r2SCAN run on Sr24Hf3ZrO32 in Pm-3m finished: bulk modulus B_0 = 94 GPa
PBEsol run on trigonal Sr7Bi16HgO48 in P-31m, #162 finished: bulk modulus B_0 = 81 GPa
r2SCAN+rVV10 run on BaAg2Mn(AsO4)2 in P-3 finished: bulk modulus B_0 = 91 GPa
r2SCAN+rVV10 run on ZnPo in F-43m finished: bulk modulus B_0 = 45 GPa
r2SCAN+rVV10 run on monoclinic Hg5Se in C2/m, #12 finished: bulk modulus B_0 = 46 GPa
r2SCAN run on triclinic Al7IrW12O48 in P1, #1 finished: bulk modulus B_0 = 48 GPa
r2SCAN+rVV10 run on Ti4SiC2 in Cmcm finished: bulk modulus B_0 = 192 GPa
PBEsol run on tetragonal Sr2Pt7AlAs3 in I-4m2, #119 finished: bulk modulus B_0 = 142 GPa